crystal  symmetry  functional  remark  calculated energy gap [eV]
cobalt iridium sulfide (Co₄IrS₈)  C2/m  HSE06  -  0.1
gallium antimonate  P2₁/c  HSE06  -  3.1
radium nickel hydride (RaNiH₄)  Cmcm  HSE06  -  0.2
MnZr(BO₃)₂  R3̄  HSE06  -  4.8
rubidium sodium neptunium sulfide (Rb₃NaNp₃S₈)  R3̄m  r2SCAN+rVV10  -  1.1
lithium thorium rhodium germanide (LiThRhGe₂)  I4̄m2  r2SCAN  -  0.0
Sr2GaGeN  P21/m  HSE06  -  0.5
Sn₄OS₃  Pmn2₁  HSE06  -  1.1
K2PmPuO6  Fm-3m  HSE06  4f levels left out  3.3
Lu₂GeBr₂  R3̄m  r2SCAN+rVV10  -  0.3
copper silver selenide  Cmcm  HSE06  -  0.7
Tl2Mo9S11  R-3  r2SCAN  -  0.0